Simulation summary

Task: estimate the PBEsol result for monoclinic FeTi2S4 [C2/m, monoclinic] (remark: doubtful: it includes the strain energy of another functional's geometry).
Answer: E_form -1.26 eV/atom

Task: estimate the PBE result for Mg2Zn2Si4P5N3 [P1].
Answer: E_form -0.49 eV/atom

Q: What does PBEsol give for monoclinic Ta4Nb2N3 [Cm, monoclinic]?
A: The E_form is -1.08 eV/atom.

Q: What does vdW-DF-C09 give for tetragonal ordered W0.5Mo0.5VO5 [P-4, tetragonal] (remark: doubtful: it includes the strain energy of another functional's geometry)?
A: The E_form is -2.34 eV/atom.

Q: What does LDA give for triclinic Cu2ZnSnSSe3 [P1, triclinic] (remark: doubtful: it includes the strain energy of another functional's geometry)?
A: The E_form is -0.41 eV/atom.

Task: estimate the PBEsol result for orthorhombic Cs2PbCdBrCl5 [Pmmm, orthorhombic].
Answer: E_form -1.50 eV/atom

Task: estimate the SCAN result for triclinic In6Al5GaP10As2 [P1, triclinic] (remark: doubtful: it includes the strain energy of another functional's geometry).
Answer: E_form -0.48 eV/atom

Q: What does PBEsol give for a sheet of HfSn2Te3Se3?
A: The E_form is -0.45 eV/atom.

Task: estimate the SevenNet-l3i5 (machine-learned potential) result for orthorhombic ordered KMgSb0.5As0.5 [Imma, orthorhombic].
Answer: E_form -0.64 eV/atom

Task: estimate the LDA result for rhombohedral TaAsBr [R3m, rhombohedral] (remark: doubtful: it includes the strain energy of another functional's geometry).
Answer: E_form -0.53 eV/atom

Task: estimate the PBE result for hexagonal Ir2RhCo9 [P-62m, hexagonal].
Answer: E_form 0.05 eV/atom

Task: estimate the PBEsol result for Sc3BiO4Se2 [Amm2].
Answer: E_form -2.45 eV/atom